[r2SCAN meta-GGA] trigonal ordered Sn0.5Ge0.25Si0.25 (P3m1), neutral Sn-on-Ge antisite defect (next to 1 Si and 3 Sn), 32-atom simulation cell: avg. 1NN radial relaxation around the defect (+ outward, − inward) = 0.114 angstrom, maximum atomic displacement in the host lattice = 0.161 angstrom
[DFT (PBE)] orthorhombic Mg2Cd (Cmcm), (001)-oriented surface, 7.6 Å thick film: average nearest-neighbor distance = 3.075 angstrom, distance between the top and bottom atomic planes of the slab = 5.405 angstrom, minimum atomic pair distance r_min = 3.035 angstrom
[PET-MAD-S 1.6 (machine-learned potential)] tetragonal PbS2 (I4/mcm), (100)-oriented surface, 12.1 Å thick film: surface energy = 0.39 J/m^2
[r2SCAN meta-GGA] monoclinic Fe4NiPd3B8 (Cm): theoretical band gap = 0.00 eV
[MACE-MPA-0 (machine-learned potential)] orthorhombic GaAlAsSb (Pmm2), neutral Ga-on-Al antisite defect, 32-atom supercell, referenced to the pure elements: formation energy E_f = 0.13 eV
[PW91] monoclinic WP2 (C2/m), (100)-oriented surface, 7.4 Å thick film: density of electronic states g(E) within roughly 0.2 eV on either side of the Fermi level = 0.496 states/eV per atom
[RPBE] rhombohedral ZrSn3S8 (R-3m), neutral Zr self-interstitial, 24-atom supercell, referenced to the pure elements (remark: doubtful: it includes the strain energy of another functional's geometry): formation energy E_f = -3.63 eV
[r²SCAN+rVV10] orthorhombic TaW2ZrS8 (Pmm2): density of electronic states g(E) within roughly 0.4 eV on either side of the Fermi level = 0.392 states/eV per atom
[HSE06 hybrid DFT] Al2NP (R3m), (11-20) surface, 6.9 Å film: valence band maximum below the vacuum level = 5.72 eV
[PET-MAD-S 1.6 (machine-learned potential)] Bi-I, (0001)-oriented surface, 19.2 Å thick film: surface energy = 0.17 J/m^2 [experiment: Bi (phase not stated): mean surface energy 0.5 J/m² (513 K)]
[DFT (PBE)] Si3H, sheet: theoretical smallest direct gap = 1.742 eV
[DFT (PBE)] monoclinic YTaO4 (P21/c), (010)-oriented surface, 7.4 Å thick film: E_vac − E_CBM = 3.73 eV
[PBE+D3(BJ)] trigonal Zn2PBr (P3m1), isolated sheet, 1-layer slab (remark: doubtful): valence band maximum below the vacuum level = 4.21 eV
[DFT (PBEsol)] A15 V3Si (Pm-3n), substitutional Nb impurity at the vanadium site, 1/24 substitution: energy of substitution = 0.38 eV
[DFT (PBEsol)] rhombohedral Fe2O3 (R-3c), (0001)-oriented surface, 6.6 Å thick film: density of electronic states g(E) within roughly 0.2 eV on either side of the Fermi level = 0.781 states/eV per atom, spin polarisation in the vicinity of the Fermi level = -95.90 %, largest on-site spin moment = 3.356 Bohr magnetons
[HSE06 hybrid DFT] monoclinic SnGeSi4 (Cm), (010)-oriented surface, 6.0-Å-thick slab passivated with hydrogen: E_vac − E_CBM = 3.03 eV